DFT results

aqueous [Zr(NH3)(OH)4(H2O)], octahedral, singlet by B3LYP-D4/C-PCM with 12 explicit outer waters -> avg. d(Zr–NH3) 2.413 Å, d_avg(Zr–OH) 2.050 Å, mean Zr–O(H2O) bond length 2.302 Å, number of solute–H···OH₂ hydrogen bonds to the outer waters 6, number of hydrogen bonds accepted from outer-sphere water molecules 5